## orthorhombic TlZnInF₆ in Imma
DFT-r2SCAN results
first-neighbor distance r(Zn–F): 1.95 Å
first-neighbor distance r(In–F): 2.07 Å
first-neighbor distance r(Tl–F): 2.53 Å

## tetragonal K₂NiPuO₆ in I4/mmm
DFT-HSE06 results
largest sphere-integrated Pu moment magnitude: 1.33 μB
largest sphere-integrated Ni moment magnitude: 0.99 μB
largest sphere-integrated O moment magnitude: 0.12 μB

## BaTaH7 in P21
DFT-r2SCAN results
electric field gradient Vzz at Ba: -6.63 ×10²¹ V/m²
asymmetry parameter of the electric field gradient at Ba: 0.60
Ba NQCC (absolute value): 37.8 MHz
highest Ba NQR frequency: 20.0 MHz
electric field gradient Vzz at Ta: -20.7 ×10²¹ V/m²
asymmetry parameter of the electric field gradient at Ta: 0.34

## tetragonal YZr₂Si₂ in P4/mbm
DFT-r2SCAN results
electric field gradient Vzz at Si: 1.99 ×10²¹ V/m²
asymmetry parameter of the electric field gradient at Si: 0.61

## Cs2SnPoSe2 in C2/m
r2SCAN+rVV10 results
mean Bader basin volume V_Bader of Cs: 41.1 Å^3
mean Bader basin volume V_Bader of Sn: 24.1 Å^3
mean Bader basin volume V_Bader of Po: 57.1 Å^3
mean Bader basin volume V_Bader of Se: 43.7 Å^3

## monoclinic Sr₂Pd₂Cu in C2/c
DFT-r2SCAN results
resistivity–mean free path product along the worst axis: 31.1 ×10⁻¹⁶ Ω m²

## hexagonal Zr₄InSbN₂ in P-6m2
DFT-r2SCAN results
number of 4d electrons per zirconium atom in filled states: 2.8
normalized first moment of the occupied Zr 4d projected density of states about EF: -2.97 eV
number of 5s electrons per indium atom in filled states: 1.2
normalized first moment of the occupied In 5s projected density of states about EF: -5.66 eV
number of 5p electrons per indium atom in filled states: 2.2
normalized first moment of the occupied In 5p projected density of states about EF: -2.60 eV

## tetragonal CuMnOSe in P4/nmm
DFT-r2SCAN results
incompressibility: 50 GPa

## monoclinic C₇H₈BrNO₂S in P2₁/c
DFT-HSE06 results
calculated E_gap: 4.80 eV

## cubic TiFePtZn in F-43m
DFT-r2SCAN results
mean Fe spin moment together with the spin it induces in its surroundings: 1.88 μB

## tetragonal Ti₃Mo₂Au in P4/mmm
DFT-r2SCAN results
mean Bader basin volume V_Bader of Ti: 10.5 Å^3
mean Bader basin volume V_Bader of Mo: 20.9 Å^3
mean Bader basin volume V_Bader of Au: 23.4 Å^3

## monoclinic V₉Mo₂ in C2/m
DFT-r2SCAN results
elastic stiffness C46: -30.1 GPa